DFT results

Within r2SCAN, the (112) surface of HfZrAl<sub>5</sub>Si (Pmm2, orthorhombic) is found to have a surface energy of 1.6 J/m².

LiAl3Sb2Te2 (P-4m2) was studied in HSE06, where its theoretical least direct gap equals 2.04 eV and its theoretical band gap with spin-orbit coupling equals 1.78 eV.

Within r2SCAN, Ru4Si3 (I4/mmm) is found to have a bulk modulus of 281 GPa.

Be<sub>4</sub>Al<sub>7</sub>CrO<sub>16</sub> (Pm, monoclinic) was studied in r²SCAN+U, where its volume equals 8 Å³ per atom.